DFT (r2SCAN) predicts that NiSc2B6 [Pbam, #55] (remark: metallic, and in good metals electrons carry most of the heat) has a K/G of 1.22, a longitudinal sound velocity of 10.1 km/s, a shear-wave speed c_s of 6.31 km/s, an average speed of sound of 6.95 km/s, a Debye temperature of 989 K and a minimum lattice contribution to the thermal conductivity of 2.9 W/m·K.

DFT (r2SCAN) predicts that ZrPtAu [Cmcm] (remark: metallic, and in good metals electrons carry most of the heat) has a K/G of 2.64, a longitudinal sound velocity of 4.29 km/s, a shear-wave speed c_s of 2.15 km/s, an average speed of sound of 2.41 km/s, a Debye temperature of 274 K and a minimum lattice contribution to the thermal conductivity of 0.69 W/m·K.

r2SCAN+rVV10 gives AuBa8P5 [I-4, #82] a K/G of 1.73, a longitudinal sound velocity of 3.44 km/s, a shear-wave speed c_s of 1.97 km/s, an average speed of sound of 2.18 km/s, a Debye temperature of 203 K and a minimum lattice contribution to the thermal conductivity of 0.40 W/m·K.

DFT (r2SCAN) predicts that Rh5NbTi4 [P4/mmm, #123] (remark: metallic, and in good metals electrons carry most of the heat) has a K/G of 3.01, a longitudinal sound velocity of 5.81 km/s, a shear-wave speed c_s of 2.78 km/s, an average speed of sound of 3.13 km/s, a Debye temperature of 379 K and a minimum lattice contribution to the thermal conductivity of 1.0 W/m·K.

DFT (r2SCAN) predicts that ZnRh2Cr [P4/mmm, #123] (remark: metallic, and in good metals electrons carry most of the heat) has a K/G of 2.46, a longitudinal sound velocity of 5.56 km/s, a shear-wave speed c_s of 2.85 km/s, an average speed of sound of 3.20 km/s, a Debye temperature of 400 K and a minimum lattice contribution to the thermal conductivity of 1.1 W/m·K.

r2SCAN+rVV10 gives C16H26Cl4N2O8Pt [P-1, #2] a K/G of 2.50, a longitudinal sound velocity of 3.60 km/s, a shear-wave speed c_s of 1.84 km/s, an average speed of sound of 2.06 km/s, a Debye temperature of 289 K and a minimum lattice contribution to the thermal conductivity of 0.90 W/m·K.

DFT (r2SCAN) gives ZrAg5 [C2/m] (remark: metallic, and in good metals electrons carry most of the heat) a K/G of 3.37, a longitudinal sound velocity of 3.91 km/s, a shear-wave speed c_s of 1.80 km/s, an average speed of sound of 2.03 km/s, a Debye temperature of 231 K and a minimum lattice contribution to the thermal conductivity of 0.61 W/m·K.

DFT (r2SCAN) predicts that Zn9Y3Si2 [Immm, #71] (remark: metallic, and in good metals electrons carry most of the heat) has a K/G of 1.50, a longitudinal sound velocity of 5.15 km/s, a shear-wave speed c_s of 3.06 km/s, an average speed of sound of 3.39 km/s, a Debye temperature of 390 K and a minimum lattice contribution to the thermal conductivity of 0.94 W/m·K.

DFT (r2SCAN) predicts that La8Rh2C [C2/m] (remark: metallic, and in good metals electrons carry most of the heat) has a K/G of 1.75, a longitudinal sound velocity of 2.33 km/s, a shear-wave speed c_s of 1.33 km/s, an average speed of sound of 1.48 km/s, a Debye temperature of 140 K and a minimum lattice contribution to the thermal conductivity of 0.28 W/m·K.

DFT (r2SCAN) gives La7Y [Fm-3m] (remark: metallic, and in good metals electrons carry most of the heat) a K/G of 1.97, a longitudinal sound velocity of 2.64 km/s, a shear-wave speed c_s of 1.45 km/s, an average speed of sound of 1.62 km/s, a Debye temperature of 145 K and a minimum lattice contribution to the thermal conductivity of 0.28 W/m·K.

DFT (r2SCAN) gives Y4SbS2 [Cmcm, #63] (remark: metallic, and in good metals electrons carry most of the heat) a K/G of 1.96, a longitudinal sound velocity of 5.14 km/s, a shear-wave speed c_s of 2.83 km/s, an average speed of sound of 3.16 km/s, a Debye temperature of 322 K and a minimum lattice contribution to the thermal conductivity of 0.71 W/m·K.

r2SCAN+rVV10 gives Sn2CdAs2 [R-3m, #166] (remark: metallic, and in good metals electrons carry most of the heat) a K/G of 2.21, a longitudinal sound velocity of 3.71 km/s, a shear-wave speed c_s of 1.97 km/s, an average speed of sound of 2.20 km/s, a Debye temperature of 226 K and a minimum lattice contribution to the thermal conductivity of 0.51 W/m·K.

DFT (r2SCAN) gives Nb4C2SbAs [P-6m2, #187] (remark: metallic, and in good metals electrons carry most of the heat) a K/G of 1.88, a longitudinal sound velocity of 6.42 km/s, a shear-wave speed c_s of 3.58 km/s, an average speed of sound of 3.99 km/s, a Debye temperature of 480 K and a minimum lattice contribution to the thermal conductivity of 1.2 W/m·K.

r2SCAN+rVV10 gives C24H30N4O6P2 [P-1] a K/G of 3.19, a longitudinal sound velocity of 4.05 km/s, a shear-wave speed c_s of 1.90 km/s, an average speed of sound of 2.14 km/s, a Debye temperature of 310 K and a minimum lattice contribution to the thermal conductivity of 1.0 W/m·K.

DFT (r2SCAN) gives Ti2SnS4 [C2/m] (remark: metallic, and in good metals electrons carry most of the heat) a K/G of 2.06, a longitudinal sound velocity of 4.87 km/s, a shear-wave speed c_s of 2.64 km/s, an average speed of sound of 2.95 km/s, a Debye temperature of 317 K and a minimum lattice contribution to the thermal conductivity of 0.74 W/m·K.

DFT (r2SCAN) gives MnP-type FeP (remark: metallic, and in good metals electrons carry most of the heat) a K/G of 1.16, a longitudinal sound velocity of 7.57 km/s, a shear-wave speed c_s of 4.79 km/s, an average speed of sound of 5.27 km/s, a Debye temperature of 698 K and a minimum lattice contribution to the thermal conductivity of 1.9 W/m·K.

DFT (r2SCAN) predicts that CuPd6Sc [P4/mmm, #123] (remark: metallic, and in good metals electrons carry most of the heat) has a K/G of 3.18, a longitudinal sound velocity of 4.78 km/s, a shear-wave speed c_s of 2.25 km/s, an average speed of sound of 2.53 km/s, a Debye temperature of 306 K and a minimum lattice contribution to the thermal conductivity of 0.85 W/m·K.

DFT (r2SCAN) predicts that LaRhP [P213] (remark: metallic, and in good metals electrons carry most of the heat) has a K/G of 4.48, a longitudinal sound velocity of 4.59 km/s, a shear-wave speed c_s of 1.90 km/s, an average speed of sound of 2.15 km/s, a Debye temperature of 233 K and a minimum lattice contribution to the thermal conductivity of 0.62 W/m·K.

DFT (r2SCAN) gives RhCs4O5 [I4, #79] a K/G of 2.13, a longitudinal sound velocity of 2.91 km/s, a shear-wave speed c_s of 1.57 km/s, an average speed of sound of 1.75 km/s, a Debye temperature of 183 K and a minimum lattice contribution to the thermal conductivity of 0.42 W/m·K.

DFT (r2SCAN) gives Mg2NiIn8 [P4/mmm] (remark: metallic, and in good metals electrons carry most of the heat) a K/G of 4.10, a longitudinal sound velocity of 3.19 km/s, a shear-wave speed c_s of 1.37 km/s, an average speed of sound of 1.55 km/s, a Debye temperature of 162 K and a minimum lattice contribution to the thermal conductivity of 0.41 W/m·K.

DFT (r2SCAN) gives TaGd3O7 [Cmcm, #63] a K/G of 1.67, a longitudinal sound velocity of 5.57 km/s, a shear-wave speed c_s of 3.21 km/s, an average speed of sound of 3.57 km/s, a Debye temperature of 446 K and a minimum lattice contribution to the thermal conductivity of 1.2 W/m·K.

DFT (r2SCAN) predicts that Ga4RhNi3La2 [P-4m2, #115] (remark: metallic, and in good metals electrons carry most of the heat) has a K/G of 3.24, a longitudinal sound velocity of 4.48 km/s, a shear-wave speed c_s of 2.09 km/s, an average speed of sound of 2.36 km/s, a Debye temperature of 270 K and a minimum lattice contribution to the thermal conductivity of 0.71 W/m·K.

DFT (r2SCAN) predicts that D022 TlPd3 (remark: metallic, and in good metals electrons carry most of the heat) has a K/G of 3.61, a longitudinal sound velocity of 3.95 km/s, a shear-wave speed c_s of 1.78 km/s, an average speed of sound of 2.00 km/s, a Debye temperature of 234 K and a minimum lattice contribution to the thermal conductivity of 0.64 W/m·K.

DFT (r2SCAN) predicts that ReLu2C2 [Pnma, #62] (remark: metallic, and in good metals electrons carry most of the heat) has a K/G of 1.54, a longitudinal sound velocity of 4.66 km/s, a shear-wave speed c_s of 2.75 km/s, an average speed of sound of 3.05 km/s, a Debye temperature of 365 K and a minimum lattice contribution to the thermal conductivity of 0.92 W/m·K.